PBEsol run on the CsCl-type RuAl(110) / about 5 Å of melt-quenched TaN / CsCl-type RuAl(110) junction, the lowest in energy of 3 small samples, listed from the bottom up, close-packed rows parallel (remark: the same calculation in r2SCAN missed its lab check; a learned potential made the glass; the film has reacted with the leads) finished: rigid W_sep at the weakest rigid cut = 4.68 J/m2, W_sep (relaxed) at the weakest rigid cut = 3.73 J/m2, rigid work of separation (between the lower RuAl and the TaN) = 4.68 J/m², rigid work of separation (between the TaN and the upper RuAl) = 5.04 J/m²